Simulation summary

r2SCAN predicts that Hf at the coincidence interface of Cu(111) with bcc Ta(110) (solute coverage 1 atom per 0.78 nm², 14:10 coincidence cell, 10.2° rotation, Ta strained 3.1% and -2.7%) (remark: this method missed its lab check; an idealized interface, with no sites tried inside the Ta; the conductor would break within itself first) has a Rice-Wang change in work of separation per solute atom, solute on the Ta fracture surface (negative if embrittling) of 0.99 eV and a ΔW_sep per unit area, solute staying with the Ta slab on separation of 0.20 J/m^2.
r2SCAN gives Si occupying an Al site at the coincidence-site-lattice Σ9 (221)[1-10] symmetric tilt boundary in CsCl-type RuAl (one segregated atom for every 0.80 nm² of boundary) (remark: not checked against measurements) a Rice-Wang ΔW_sep per solute, most favorable free-surface site on either side of the fracture (< 0 embrittling) of 0.17 eV, a Δ(2γ_int), solute at its most stable site on either fracture surface of 0.03 J/m^2 and a surface binding energy of the solute with respect to a substitutional site in bulk RuAl, most stable site on either fracture surface, negative for binding of -0.15 eV.
RPBE predicts that W-segregated Mo(110)/Ti(0001) coincidence interface (solute coverage 1 atom per 1.05 nm², 15:14 coincidence cell, 0.4° rotation, Ti strained 1.4% and -0.6%) (remark: the same calculation in r2SCAN missed its lab check; an idealized interface, with no sites tried inside the Ti; the partner has distorted; a lower, rearranged form isn't counted; the host has moments that may be an artifact) has a Rice-Wang change in work of separation per solute atom, solute on the Ti fracture surface (negative if embrittling) of 2.50 eV.
r2SCAN gives Re solute at the Σ5(210)[001] STGB in bcc Mo (one segregated atom for every 0.89 nm² of boundary) (remark: only its sign was checked against measurements) a Rice-Wang ΔW_sep per solute, most favorable free-surface site on either side of the fracture (< 0 embrittling) of 0.19 eV and a Δ(2γ_int), solute at its most stable site on either fracture surface of 0.03 J/m^2.
PBEsol predicts that the Cl_Sc substitution at the CSL Σ3 (112)[1-10] symmetric tilt boundary in Al3Sc with the L1_2 structure (one segregated atom for every 1.64 nm² of boundary) (remark: not checked against measurements; the cut leaves faces that lie above the crystal's plain ones) has a Rice-Wang ΔW_sep per solute, most favorable free-surface site on either side of the fracture (< 0 embrittling) of -2.36 eV.
r2SCAN predicts that interfacial Ag at coincident Cu(111)/3C-SiC(-1-1-1) (C-terminated) (0.72 nm² of interface per solute atom, surface cell ratio 13:9, relative rotation 13.9°, residual SiC strain -1.4% / -1.4%) (remark: this method missed its lab check; an idealized interface, with no sites tried inside the SiC) has a Rice-Wang change in work of separation per solute atom, solute on the Cu fracture surface (negative if embrittling) of -0.54 eV and a ΔW_sep per unit area, solute staying with the Cu slab on separation of -0.12 J/m^2.
RPBE gives the Mn-doped (10-12)[1-210] symmetric tilt GB in hcp Ru (one segregated atom for every 0.69 nm² of boundary) (remark: only its sign in r2SCAN was checked against measurements) a Rice-Wang change in work of separation per solute atom, solute left in its as-cleaved position (negative if embrittling) of 0.08 eV.
r2SCAN predicts that aluminum impurity at the CSL Σ5 (310)[001] symmetric tilt boundary in fcc iridium (one segregated atom for every 0.94 nm² of boundary) (remark: only its sign was checked against measurements) has a Rice-Wang change in work of separation per solute atom, solute left in its as-cleaved position (negative if embrittling) of 0.15 eV and a Δ(2γ_int), solute left at its as-cleaved site of 0.03 J/m^2.
PBEsol predicts that N at the coincidence interface of Mo(110) with N-terminated WC-type TaN(0001) (one solute atom per 1.05 nm², matched at 15:14 surface cells, rotated by 0.4°, TaN strained by 1.4% and -0.7%) (remark: the same calculation in r2SCAN missed its lab check; an idealized interface, with no sites tried inside the TaN; the fracture surfaces are metastable) has a Rice-Wang change in work of separation per solute atom, solute on the Mo fracture surface (negative if embrittling) of -0.45 eV.
PBEsol predicts that Mo segregant at the N-terminated Ru(0001)/TiN(111) coincidence interface (1.01 nm² of interface per solute atom, surface cell ratio 16:13, relative rotation 13.9°, residual TiN strain 0.3% / 0.3%) (remark: the same calculation in r2SCAN missed its lab check; an idealized interface, with no sites tried inside the TiN) has a Rice-Wang change in work of separation per solute atom, solute on the Ru fracture surface (negative if embrittling) of 0.79 eV.
PBEsol gives Cu replacing Si at the Σ5 (310) symmetric tilt boundary about [001] in fluorite-structured NiSi2 (one segregated atom for every 0.92 nm² of boundary) (remark: not checked against measurements; the fracture surfaces are metastable; the cut leaves faces that lie above the crystal's plain ones) a Rice-Wang change in work of separation per solute atom, solute left in its as-cleaved position (negative if embrittling) of 1.04 eV.
r2SCAN predicts that interstitial O at the metastable form of the coincidence interface of Si-terminated NiSi2(111) with O-terminated α-quartz SiO2(0001) (0.88 nm² of interface per solute atom, surface cell ratio 7:4, relative rotation 19.1°, residual SiO2 strain 2.4% / 2.4%) (remark: this method missed its lab check; an idealized interface, with no sites tried inside the SiO2; the partner has distorted; the clean interface may be only metastable; the conductor would break within itself first; the fracture surfaces are metastable; the bare oxygen-rich face may have a lower form) has a change in ideal work of separation per segregant atom, Rice-Wang thermodynamic model, segregant on the NiSi2 fracture surface (negative if embrittling) of 0.22 eV and a change in work of separation per unit area, solute on the NiSi2 fracture surface of 0.04 J/m^2.